Calculated properties

Task: estimate the spin-polarized r2SCAN+rVV10 on geometries relaxed without spin result for a P4mm PbTiO3(001) ferroelectric capacitor with RuO2-terminated SrRuO3(001) top and bottom electrodes in short circuit (17 cation planes thick, ending in PbO, cubic perovskite SrRuO3 strained to fit the film, abrupt single-domain model, with Ca in place of all the outermost cations at its top interface, at the top electrode) (remark: the same calculation in r2SCAN+rVV10 missed its lab check; sensitive to spin; a band edge is near the Fermi level in r2SCAN+rVV10, so carriers may spill into the film; includes any change in the interface's bonding).
Answer: ΔφBn on switching P from pointing toward the electrode to pointing away from it 1.45 eV

Task: estimate the TASK on r2SCAN+rVV10 geometries result for a shorted metal-ferroelectric-metal structure of Pca2_1 Hf0.5Zr0.5O2(001) with Ti-terminated TiN(111) as top and bottom electrodes (8 cation planes thick, ordered alloy, rock-salt TiN strained to fit the film, abrupt single-domain model, polarization counted from cubic fluorite, with 1/6 O added for each outermost cation at its top interface, at the top electrode) (remark: the same calculation in r2SCAN+rVV10 missed its lab check; sensitive to spin; includes any change in the interface's bonding).
Answer: ΔφBn on switching P from pointing toward the electrode to pointing away from it 0.19 eV

Task: estimate the LDA on r2SCAN+rVV10 geometries result for a shorted capacitor of polar (Pca21) Hf0.5Zr0.5O2 (111) between Pt(111) electrodes (6 cation planes thick, ordered alloy, fcc Pt strained to fit the film, abrupt single-domain model, polarization counted from cubic fluorite, with 1 O removed for each outermost cation at its top interface, at the bottom electrode) (remark: the same calculation in r2SCAN+rVV10 missed its lab check; an electrode reconstructed; includes any change in the interface's bonding).
Answer: ΔφBn on switching P from pointing toward the electrode to pointing away from it -0.17 eV

Task: estimate the PBEsol on r2SCAN+rVV10 geometries result for the TiC/ZnO/TiC stack in short circuit ((0001)-oriented wurtzite film, C-terminated (111) electrodes) (monodomain ferroelectric 8 cation layers thick, rocksalt-structured TiC strained to be commensurate with it, sharp interfaces) (remark: the same calculation in r2SCAN+rVV10 missed its lab check; the electrode is strained by up to 5.7%; an electrode reconstructed; sensitive to the k-mesh; a band edge is near the Fermi level in r2SCAN+rVV10, so carriers may spill into the film; includes any change in the interface's bonding).
Answer: ΔφBn on switching P from pointing toward the electrode to pointing away from it -0.80 eV

Q: What does RPBE on r2SCAN+rVV10 geometries give for the Pt(111)/w-Al0.67Sc0.33N(0001)/Pt(111) capacitor in short circuit (8 cation planes thick, ordered alloy with zigzag chains of the rarer cation, fcc Pt strained to fit the film, single domain, with In in place of all the outermost cations at its top interface, at the bottom electrode) (remark: the same calculation in r2SCAN+rVV10 missed its lab check; a band edge is near the Fermi level in r2SCAN+rVV10, so carriers may spill into the film; an interface reacted; includes any change in the interface's bonding)?
A: The ΔφBn on switching P from pointing toward the electrode to pointing away from it is -0.03 eV.

Q: What does TASK on r2SCAN+rVV10 geometries give for the Mo(110)/w-Al0.67Sc0.33N(0001)/Mo(110) capacitor in short circuit (8 cation planes thick, ordered alloy with zigzag chains of the rarer cation, bcc Mo strained to fit the film, single domain, with Ti in place of the metal of the electrode's first plane at its top interface, at the bottom electrode) (remark: the same calculation in r2SCAN+rVV10 missed its lab check; an interface reacted; includes any change in the interface's bonding)?
A: The ΔφBn on switching P from pointing toward the electrode to pointing away from it is -0.44 eV.

Task: estimate the r2SCAN+rVV10 result for a shorted metal-ferroelectric-metal structure of Pca2_1 ZrO2(001) with C-terminated TaC(111) as top and bottom electrodes (NaCl-type TaC strained onto a film of 8 cation planes, sharp-interface monodomain model, polarization relative to the cubic CaF₂-type structure) (remark: this method missed its lab check; an electrode reconstructed; includes any change in the interface's bonding).
Answer: ΔφBn on switching P from pointing toward the electrode to pointing away from it -0.34 eV and effective screening length λ_eff -0.024 Å

Task: estimate the RPBE on r2SCAN+rVV10 geometries result for a shorted metal-ferroelectric-metal structure of Pca2_1 HfO2(001) with N-terminated VN(111) as top and bottom electrodes (NaCl-type VN strained onto a film of 8 cation planes, sharp-interface monodomain model, polarization relative to the cubic CaF₂-type structure) (remark: the same calculation in r2SCAN+rVV10 missed its lab check; an electrode reconstructed; includes any change in the interface's bonding).
Answer: ΔφBn on switching P from pointing toward the electrode to pointing away from it -1.95 eV

Task: estimate the spin-polarized r2SCAN+rVV10 on geometries relaxed without spin result for a shorted capacitor of wurtzite GaN (0001) between SrO-ended SrNbO3(001) electrodes (8 cation planes thick, cubic perovskite SrNbO3 strained to fit the film, abrupt single-domain model) (remark: the same calculation in r2SCAN+rVV10 missed its lab check; an electrode reconstructed; carriers spilled into the film in r2SCAN+rVV10, so barriers and fields reflect a pinned band edge, not the interface; includes any change in the interface's bonding).
Answer: ΔφBn on switching P from pointing toward the electrode to pointing away from it 2.77 eV

Q: What does LDA on r2SCAN+rVV10 geometries give for a shorted capacitor of polar (Pca21) Hf0.5Zr0.5O2 (001) on Ti-ended TiN(111) and under Au(111) (8 cation planes thick, ordered alloy, rock-salt TiN and fcc Au strained to fit the film, abrupt single-domain model, polarization counted from cubic fluorite, at the top electrode) (remark: the same calculation in r2SCAN+rVV10 missed its lab check; an electrode reconstructed; includes any change in the interface's bonding)?
A: The ΔφBn on switching P from pointing toward the electrode to pointing away from it is -0.98 eV.

Q: What does PBEsol with a finer k-mesh on r2SCAN+rVV10 geometries give for a shorted Zn0.67Mg0.33O thin-film capacitor (wurtzite structure, (0001) orientation) with MoN(0001) electrodes terminated by nitrogen (single-domain ordered alloy film of 8 cation planes, less abundant cation in zigzag chains, atomically sharp contacts to NiAs-type MoN strained to the film) (remark: the same calculation in r2SCAN+rVV10 missed its lab check; an electrode reconstructed; carriers spilled into the film in r2SCAN+rVV10, so barriers and fields reflect a pinned band edge, not the interface; includes any change in the interface's bonding)?
A: The ΔφBn on switching P from pointing toward the electrode to pointing away from it is 0.56 eV.

Q: What does PBEsol on r2SCAN+rVV10 geometries give for a shorted Zn0.67Mg0.33O thin-film capacitor (wurtzite structure, (0001) orientation) with ZrB2(0001) electrodes terminated by zirconium (8 cation layers, ordered alloy with the minority cation in zigzag chains, AlB2-structure ZrB2 electrodes strained to the film's in-plane lattice, single domain) (remark: the same calculation in r2SCAN+rVV10 missed its lab check; an interface reacted; sensitive to the k-mesh; carriers spilled into the film in r2SCAN+rVV10, so barriers and fields reflect a pinned band edge, not the interface; includes any change in the interface's bonding)?
A: The ΔφBn on switching P from pointing toward the electrode to pointing away from it is -0.70 eV.

Task: estimate the LDA on r2SCAN+rVV10 geometries result for a shorted capacitor of polar (Pca21) Hf0.5Zr0.5O2 (001) on Ti-ended TiN(111) and under Nb-ended NbN(111) (8 cation planes thick, ordered alloy, rock-salt TiN and rock-salt NbN strained to fit the film, abrupt single-domain model, polarization counted from cubic fluorite, at the top electrode) (remark: the same calculation in r2SCAN+rVV10 missed its lab check; an electrode reconstructed; a band edge may be pinned at the Fermi level; electrons in the film probably pin an interface's barrier; includes any change in the interface's bonding).
Answer: ΔφBn on switching P from pointing toward the electrode to pointing away from it 0.50 eV

Q: What does PBEsol on r2SCAN+rVV10 geometries give for a short-circuited IrO2(101)/P4mm-PbZr0.5Ti0.5O3(001)/IrO2(101) heterostructure with O-terminated IrO2 at both interfaces (11 cation planes thick, ending in (Zr,Ti)O2, ordered alloy, rutile IrO2 strained to fit the film, abrupt single-domain model) (remark: the same calculation in r2SCAN+rVV10 missed its lab check; the electrode is strained by up to 5.9%; an electrode reconstructed; includes any change in the interface's bonding)?
A: The ΔφBn on switching P from pointing toward the electrode to pointing away from it is 1.04 eV.

Q: What does PBEsol on r2SCAN+rVV10 geometries give for a shorted capacitor of wurtzite Ga0.67Sc0.33N (0001) between CoAl(110) electrodes (8 cation planes thick, ordered alloy with zigzag chains of the rarer cation, CsCl-type CoAl strained to fit the film, abrupt single-domain model) (remark: the same calculation in r2SCAN+rVV10 missed its lab check; the electrode is strained by up to 6.6%; includes any change in the interface's bonding)?
A: The ΔφBn on switching P from pointing toward the electrode to pointing away from it is -0.69 eV.

Task: estimate the RPBE on r2SCAN+rVV10 geometries result for the NbN/Al0.86B0.14N/NbN stack in short circuit ((0001)-oriented wurtzite film, N-terminated (111) electrodes) (film thickness 8 cation layers, ordered zigzag chains of the minor cation, B1-NbN constrained to the film's in-plane lattice, one domain) (remark: the same calculation in r2SCAN+rVV10 missed its lab check; an electrode reconstructed; an interface reacted; includes any change in the interface's bonding).
Answer: ΔφBn on switching P from pointing toward the electrode to pointing away from it 0.94 eV

Q: What does LDA on r2SCAN+rVV10 geometries give for a short-circuited Mo(110)/Hf0.5Zr0.5O2(001)/Mo(110) capacitor with a polar Pca2_1 film (8 cation planes thick, ordered alloy, bcc Mo strained to fit the film, single domain, polarization counted from cubic fluorite, with Ge in place of all the outermost cations at its top interface, at the top electrode) (remark: the same calculation in r2SCAN+rVV10 missed its lab check; an interface reacted; includes any change in the interface's bonding)?
A: The ΔφBn on switching P from pointing toward the electrode to pointing away from it is 1.49 eV.

Task: estimate the RPBE on r2SCAN+rVV10 geometries result for the Pt(111)/w-AlN(0001)/Pt(111) capacitor in short circuit (8 cation planes thick, fcc Pt strained to fit the film, abrupt single-domain model, with 1 N removed and 1 O added for each outermost cation at its top interface, at the bottom electrode) (remark: the same calculation in r2SCAN+rVV10 missed its lab check; an electrode reconstructed; includes any change in the interface's bonding).
Answer: ΔφBn on switching P from pointing toward the electrode to pointing away from it -0.07 eV

Q: What does RPBE on r2SCAN+rVV10 geometries give for a shorted capacitor of polar (Pca21) HfO2 (111) between Ru(0001) electrodes (6 cation planes thick, hcp Ru strained to fit the film, abrupt single-domain model, polarization counted from cubic fluorite, with 1/2 O removed and 1/2 N added for each outermost cation at its top interface, at the bottom electrode) (remark: the same calculation in r2SCAN+rVV10 missed its lab check; includes any change in the interface's bonding)?
A: The ΔφBn on switching P from pointing toward the electrode to pointing away from it is -0.27 eV.

Q: What does PBEsol with a finer k-mesh on r2SCAN+rVV10 geometries give for the NbN/Al0.86Sc0.14N/NbN stack in short circuit ((0001)-oriented wurtzite film, Nb-terminated (111) electrodes) (ferroelectric: 8 cation layers, single domain, ordering: zigzag minority-cation chains, electrodes: rock-salt NbN strained to the ferroelectric, interfaces: abrupt) (remark: the same calculation in r2SCAN+rVV10 missed its lab check; includes any change in the interface's bonding)?
A: The ΔφBn on switching P from pointing toward the electrode to pointing away from it is -0.90 eV.

Q: What does spin-polarized r2SCAN+rVV10 on geometries relaxed without spin give for a shorted ferroelectric capacitor of (001)-oriented Hf0.5Zr0.5O2 (space group Pca2_1) with LaO-terminated LaNiO3(001) electrodes (8 cation planes thick, ordered alloy, cubic perovskite LaNiO3 strained to fit the film, abrupt single-domain model, polarization counted from cubic fluorite) (remark: the same calculation in r2SCAN+rVV10 missed its lab check; the electrode is strained by up to 6.2%; an electrode reconstructed; includes any change in the interface's bonding)?
A: The ΔφBn on switching P from pointing toward the electrode to pointing away from it is 0.36 eV.

Q: What does r2SCAN+rVV10 give for the ZrN/Al0.75Y0.25N/ZrN stack in short circuit ((0001)-oriented wurtzite film, Zr-terminated (111) electrodes) (ferroelectric: 8 cation layers, single domain, ordering: zigzag minority-cation chains, electrodes: rock-salt ZrN strained to the ferroelectric, interfaces: abrupt) (remark: this method missed its lab check; carriers spilled into the film in r2SCAN+rVV10, so barriers and fields reflect a pinned band edge, not the interface; includes any change in the interface's bonding)?
A: The ΔφBn on switching P from pointing toward the electrode to pointing away from it is -1.78 eV and the effective screening length λ_eff is -0.063 Å.

Task: estimate the LDA on r2SCAN+rVV10 geometries result for a RuAl/Hf0.5Zr0.5O2/RuAl capacitor (polar Pca2_1 (001) film, (110) electrodes, short-circuited) (8 cation planes thick, ordered alloy, CsCl-type RuAl strained to fit the film, abrupt single-domain model, polarization counted from cubic fluorite, with 1/2 O added for each outermost cation at its top interface, at the top electrode) (remark: the same calculation in r2SCAN+rVV10 missed its lab check; includes any change in the interface's bonding).
Answer: ΔφBn on switching P from pointing toward the electrode to pointing away from it -0.03 eV

Q: What does PBEsol on r2SCAN+rVV10 geometries give for a short-circuited Mo(110)/HfO2(001)/Mo(110) capacitor with a polar Pca2_1 film (8 cation planes thick, bcc Mo strained to fit the film, abrupt single-domain model, polarization counted from cubic fluorite, with 1/2 O removed for each outermost cation at its top interface, at the bottom electrode) (remark: the same calculation in r2SCAN+rVV10 missed its lab check; includes any change in the interface's bonding)?
A: The ΔφBn on switching P from pointing toward the electrode to pointing away from it is -0.67 eV.

Q: What does spin-polarized r2SCAN+rVV10 on geometries relaxed without spin give for a shorted capacitor of wurtzite Al0.67Sc0.33N (0001) on Pt(111) and under Nb-ended NbN(111) (8 cation planes thick, ordered alloy with zigzag chains of the rarer cation, fcc Pt and rock-salt NbN strained to fit the film, abrupt single-domain model, at the top electrode) (remark: the same calculation in r2SCAN+rVV10 missed its lab check; the top electrode is strained by up to 5.0%; a band edge is near the Fermi level in r2SCAN+rVV10, so carriers may spill into the film; includes any change in the interface's bonding)?
A: The ΔφBn on switching P from pointing toward the electrode to pointing away from it is 1.00 eV.

Q: What does r2SCAN+rVV10 give for a tetragonal P4mm KNbO3(001) slab between two Ru-terminated RuAl(001) contacts held at the same potential (16 cation planes thick, ending in NbO2 below and KO above, CsCl-type RuAl strained to fit the film, abrupt single-domain model, at the bottom electrode) (remark: this method missed its lab check; the electrode is strained by up to 5.8%; sensitive to the k-mesh; carriers spilled into the film in r2SCAN+rVV10, so barriers and fields reflect a pinned band edge, not the interface; includes any change in the interface's bonding)?
A: The ΔφBn on switching P from pointing toward the electrode to pointing away from it is 0.87 eV and the effective screening length λ_eff is 0.136 Å.

Task: estimate the LDA on r2SCAN+rVV10 geometries result for a shorted capacitor of tetragonal (P4mm) PbZr0.5Ti0.5O3 (001) between Rh-ended RhAl(001) electrodes (17 cation planes thick, ending in PbO, ordered alloy, CsCl-type RhAl strained to fit the film, abrupt single-domain model) (remark: the same calculation in r2SCAN+rVV10 missed its lab check; the electrode is strained by up to 5.2%; includes any change in the interface's bonding).
Answer: ΔφBn on switching P from pointing toward the electrode to pointing away from it 0.48 eV

Task: estimate the LDA on r2SCAN+rVV10 geometries result for a shorted capacitor of polar (Pca21) Hf0.5Zr0.5O2 (001) between W(110) electrodes (8 cation planes thick, ordered alloy, bcc W strained to fit the film, abrupt single-domain model, polarization counted from cubic fluorite, with Sc in place of all the outermost cations and 1/2 O removed for each outermost cation at its top interface, at the top electrode) (remark: the same calculation in r2SCAN+rVV10 missed its lab check; includes any change in the interface's bonding).
Answer: ΔφBn on switching P from pointing toward the electrode to pointing away from it 1.43 eV

Task: estimate the TASK on r2SCAN+rVV10 geometries result for a short-circuited Au(111)/ZrO2(001)/Au(111) capacitor with a polar Pca2_1 film (sharp-interface monodomain model, 8 cation planes, fcc Au strained to the film's in-plane cell, cubic fluorite reference for P) (remark: the same calculation in r2SCAN+rVV10 missed its lab check; an electrode reconstructed; includes any change in the interface's bonding).
Answer: ΔφBn on switching P from pointing toward the electrode to pointing away from it -0.18 eV

Q: What does PBEsol with a finer k-mesh on r2SCAN+rVV10 geometries give for a shorted capacitor of tetragonal (P4mm) PbTiO3 (001) between Ir(001) electrodes (16 cation planes thick, ending in TiO2 below and PbO above, fcc Ir strained to fit the film, abrupt single-domain model, at the bottom electrode) (remark: the same calculation in r2SCAN+rVV10 missed its lab check; carriers spilled into the film in r2SCAN+rVV10, so barriers and fields reflect a pinned band edge, not the interface; includes any change in the interface's bonding)?
A: The ΔφBn on switching P from pointing toward the electrode to pointing away from it is 0.96 eV.

Q: What does RPBE on r2SCAN+rVV10 geometries give for a shorted capacitor of wurtzite Al0.67Sc0.33N (0001) between VN(001) electrodes (8 cation planes thick, ordered alloy with zigzag chains of the rarer cation, rock-salt VN strained to fit the film, abrupt single-domain model) (remark: the same calculation in r2SCAN+rVV10 missed its lab check; sensitive to spin; includes any change in the interface's bonding)?
A: The ΔφBn on switching P from pointing toward the electrode to pointing away from it is 0.71 eV.

Q: What does PBEsol on r2SCAN+rVV10 geometries give for a short-circuited Ru(0001)/wurtzite Al0.67Sc0.33N(0001)/Ru(0001) capacitor (8 cation planes thick, ordered alloy with zigzag chains of the rarer cation, hcp Ru strained to fit the film, abrupt single-domain model, with 1 N added for each outermost cation at its top interface, at the top electrode) (remark: the same calculation in r2SCAN+rVV10 missed its lab check; includes any change in the interface's bonding)?
A: The ΔφBn on switching P from pointing toward the electrode to pointing away from it is 0.41 eV.